First-principles data

compound  system  method  remark  result
hydrogen interstitial (H_i) in amorphous In-Si oxide with In:Si = 5:1  155-atom cell, configuration 4, Fermi energy at the conduction band edge, ½H₂ reference  DD-PBE0  a learned potential made the glass; not checked against measurements  ΔEf of the most stable configuration among the sites, q = +1 -0.89 eV; formation energy at the energetically preferred site for net charge -1, taking only the hydride form for the -1 state 0.41 eV
hydrogen interstitial (H_i) in a-In-W-Zn-O with In:W:Zn = 3:1:2  155-atom cell, configuration 4, Fermi energy at the conduction band edge, ½H₂ reference  hybrid DFT (HSE06)  a learned potential made the glass; not checked against measurements; includes a lasting rearrangement of the glass  minimum formation energy across sites in the -1 charge state (O–H configuration with two electrons trapped nearby) -0.50 eV
hydrogen interstitial (H_i) in amorphous In-Sn oxide with In:Sn = 9:1  153-atom cell, configuration 1, Fermi energy at the conduction band edge, ½H₂ reference  HISS  a learned potential made the glass; not checked against measurements; includes a lasting rearrangement of the glass  minimum formation energy across sites in the -1 charge state (O–H configuration with two electrons trapped nearby) 0.35 eV
hydrogen interstitial (H_i) in a-In-Ga-Zn-O with In:Ga:Zn = 1:2:1  171-atom cell, configuration 4, Fermi energy at the conduction band edge, ½H₂ reference  hybrid DFT (HSE06)  a learned potential made the glass; not checked against measurements  minimum formation energy across sites in the -1 charge state (O–H configuration with two electrons trapped nearby) 0.30 eV
hydrogen interstitial (H_i) in amorphous In-Ge oxide with In:Ge = 5:1  155-atom cell, configuration 2, Fermi energy at the conduction band edge, ½H₂ reference  DD-PBE0  a learned potential made the glass; not checked against measurements  formation energy at the energetically preferred site for net charge -1, taking only the hydride form for the -1 state 0.83 eV